Simulation summary

Compound; Symmetry; Case; Method; Remark; Result
monoclinic ZrO2; P21/c; Al on Zr's site next to N on O's site, charge +2, at a 3-fold site of O, C1 symmetry, local vibrational mode: the only one; r2SCAN; its lab check passed, but had no case like this; "harmonic vibrational frequency 985 cm^-1; harmonic vibrational frequency with the defect's ¹⁴N replaced by ¹⁵N 967 cm^-1; ω_harm (¹⁶O→¹⁸O, one O at 1.42 Å from defect N) 971 cm^-1"
gaseous MnCp(CO)(PH3); -; name: carbonyl(cyclopentadienyl)(phosphine)manganese; PBE0-D3(BJ)//ωB97X-D3(BJ); "not checked against measurements; a ground state's spin is unsure"; "ionisation energy (vertical) 6.22 eV; adiabatic IP 5.93 eV; EA_vert 0.17 eV; electron affinity (adiabatic) 0.56 eV"
product complex of the gas-phase abstraction Cu(Me-amd) + O → Cu(CH3NC(CH2)NCH3) + OH; -; "triplet; Me-amd: N,N'-dimethylacetamidinate"; PBE0-D3(BJ)//ωB97X-D3(BJ); not checked against measurements; H(298 K) − ΣH(free reactants, 298 K) -325.0 kJ/mol
monoclinic HfO2; -; (La_Hf + C_O) complex, q = -1, 4-fold coordinated O site, host O–Hf bond lengths 2.14–2.25 Å; r2SCAN; -; "O Bader charge (mean of 2 atoms, 2.4 Å from defect centre) -1.34 e; Hf Bader charge (mean of 2 atoms, 2.6 Å from defect centre) 2.49 e; Bader partial charge q on one oxygen atom lying 2.7 Å from the defect center -1.17 e; Bader partial charge q on one hafnium atom lying 2.9 Å from the defect center 2.58 e; Bader partial charge q on one oxygen atom lying 2.9 Å from the defect center -1.29 e; Bader partial charge q on one oxygen atom lying 3.0 Å from the defect center -1.35 e"
Cd1 Mg3 Te4; P-43m, #215; Sn_Cd, ordered phase of the alloy; r2SCAN+rVV10 with HSE06 band edges; -; "zero-phonon line for electron capture in charge state +1 1.46 eV; Franck-Condon shift d_FC for capture of an electron by a center of charge +1 0.31 eV; mean energy of the phonons coupled to electron capture by a center of charge +1 22 meV; lower-bound Huang-Rhys factor for capture of an electron by the defect with charge +1 13.9; classical electron capture barrier for charge state +1 1.07 eV; 300 K emission peak width (FWHM) for capture of a CBM electron by the +1 charge state 0.31 eV"
bare (111)-oriented copper surface; -; O atom (bonded to C and Al, and to Cu of the surface) of intact adsorbed AlMe2(OiPr), areal coverage of 0.67 per square nanometer; r2SCAN on r2SCAN+rVV10 geometries; -; "Bader charge on O in the ground state -1.33 e; final-state partial charge on O from Bader analysis, including the charge of the core hole -0.81 e; increase in the adsorbate's Bader electron population with the core hole (an overestimate of the charge transfer) 0.43"
substitutional fluorine impurity (F_O) in an amorphous oxide of Ga and Zn in the atomic ratio 1:5; -; in place of an O atom that was bonded to four Zn atoms at 1.93, 1.95, 1.95 and 2.02 Å; DD-PBE0; "a learned potential made the glass; not checked against measurements; one site in one model"; Fermi level, counted upwards from the conduction band minimum, at which the ion takes two electrons and parts into a neutral O vacancy and a distant ion (charge +1) -0.50 eV
zinc-blende SiGe; F-43m; B on Si's site next to a vacancy of Si, an ordered alloy, charge 0, Cs symmetry, local vibrational mode: the 2nd highest of 3; RPBE at r2SCAN's lattice; "the cell may be too small; may depend on the cell's size and k-points"; harmonic vibrational frequency 558 cm^-1